Computed values

H loss from cyclo[C(CH$_2$)CHCHCHCH]* to the surface, giving cyclo[C(CH)CHCHCHCH]* + H*, on Ir(111) was studied in harmonic transition-state theory on r2SCAN+rVV10//rev-vdW-DF2 (remark: the same calculation in rev-vdW-DF2 missed its lab check on barriers), where its log10 of the forward rate constant in s⁻¹ (200 °C) equals 2.6, its log10 of the forward rate constant in s⁻¹ (300 °C) equals 4.4, its log10 of the forward rate constant in s⁻¹ (400 °C) equals 5.7, its log10 of the backward rate constant in s⁻¹ (300 °C, per site at unit coverages) equals 8.0 and its log10 of the reaction probability per collision from the gas (300 °C) equals 0.0.
*CH$_3$C(O)CHCC → *CH$_2$C(O)CHCC + *H on CoSi$_2$(111) (Si-terminated) was studied in harmonic transition-state theory on RPBE//rev-vdW-DF2 (remark: the surface itself rearranges), where its log10 of the forward rate constant in s⁻¹ (200 °C) equals -4.4, its log10 of the forward rate constant in s⁻¹ (300 °C) equals -1.5 and its log10 of the forward rate constant in s⁻¹ (400 °C) equals 0.6.
Within harmonic transition-state theory on RPBE//rev-vdW-DF2, the reaction CH2OH* → HCHO* + H* on Al/Ni-terminated NiAl(110) is found to have a log10 of the forward rate constant in s⁻¹ (200 °C) of 8.2, a log10 of the forward rate constant in s⁻¹ (300 °C) of 9.0, a log10 of the forward rate constant in s⁻¹ (400 °C) of 9.6 and a log10 of the backward rate constant in s⁻¹ (300 °C, per site at unit coverages) of 6.0.
RhH* → Rh* + H* on the Al,Rh-terminated (110) face of RhAl was studied in harmonic transition-state theory on optB88-vdW//rev-vdW-DF2 (remark: the same calculation in rev-vdW-DF2 missed its lab check on barriers), where its log10 of the forward rate constant in s⁻¹ (200 °C) equals 11.6, its log10 of the forward rate constant in s⁻¹ (300 °C) equals 11.9, its log10 of the forward rate constant in s⁻¹ (400 °C) equals 12.1 and its log10 of the backward rate constant in s⁻¹ (300 °C, per site at unit coverages) equals 12.0.
Within harmonic transition-state theory on rev-vdW-DF2, the reaction Ti(NH)I3* → Ti(HI)NI2* on N/Ti-terminated TiN(100) (remark: this method missed its lab check on barriers) is found to have a log10 of the forward rate constant in s⁻¹ (200 °C) of -12.1, a log10 of the forward rate constant in s⁻¹ (300 °C) of -7.7 and a log10 of the forward rate constant in s⁻¹ (400 °C) of -4.5.
Within harmonic transition-state theory on RPBE//rev-vdW-DF2, *AlBrCl → *AlBr + *Cl on Al$_3$Ti(110) (Al-terminated) is found to have a log10 of the forward rate constant in s⁻¹ (200 °C) of 8.9, a log10 of the forward rate constant in s⁻¹ (300 °C) of 9.6, a log10 of the forward rate constant in s⁻¹ (400 °C) of 10.0 and a log10 of the backward rate constant in s⁻¹ (300 °C, per site at unit coverages) of 11.9.
*RhF$_2$ + *H → *RhF + *HF on Rh(111) was studied in harmonic transition-state theory on r2SCAN+rVV10//rev-vdW-DF2 (remark: the same calculation in rev-vdW-DF2 missed its lab check on barriers; the saddle is only one stage's, and another may be higher; DFT didn't follow the whole path; the slab's lower magnetic state isn't used), where its log10 of the forward rate constant in s⁻¹ (200 °C, per site at unit coverages) equals 2.7, its log10 of the forward rate constant in s⁻¹ (300 °C, per site at unit coverages) equals 4.6, its log10 of the forward rate constant in s⁻¹ (400 °C, per site at unit coverages) equals 6.0 and its log10 of the backward rate constant in s⁻¹ (300 °C, per site at unit coverages) equals 9.3.
Within harmonic transition-state theory on RPBE//rev-vdW-DF2, the reaction CH3N* → CH3* + N* on Co/Si-terminated CoSi(100) is found to have a log10 of the forward rate constant in s⁻¹ (200 °C) of -3.7, a log10 of the forward rate constant in s⁻¹ (300 °C) of -0.7, a log10 of the forward rate constant in s⁻¹ (400 °C) of 1.3 and a log10 of the backward rate constant in s⁻¹ (300 °C, per site at unit coverages) of 1.9.